Simulation summary

At the DFT (PBE) level, the (100) surface of Nb2CTe [Imm2] (8.0 Å film) shows a computed electronic band gap of 0.00 eV.
Measurements on bulk ZnGeAs2 (chalcopyrite, I-42d) find a band gap of 1.15 eV (at Γ). According to DFT (PBE), the (11-20) surface of ZnGeAs2 [R3m] (4.0 Å film) has a computed electronic band gap of 1.04 eV.